When monoclinic Hf2Zr3TiN6 [#12] is calculated with r²SCAN, the average Hf Bader charge is 2.15 e, the average Zr Bader charge is 1.93 e, the average Ti Bader charge is 1.74 e and the average N Bader charge is -1.97 e.
When rhombohedral cadmium titanate is calculated with r²SCAN, the number of 4d electrons per cadmium atom in filled states is 9.9, the barycentre of the filled part of the Cd 4d band referenced to the valence band edge Ev is -6.21 eV, the number of 3d electrons per titanium atom in filled states is 2.0, the barycentre of the filled part of the Ti 3d band referenced to the valence band edge Ev is -2.68 eV, the number of 2p electrons per oxygen atom in filled states is 5.0 and the barycentre of the filled part of the O 2p band referenced to the valence band edge Ev is -1.98 eV.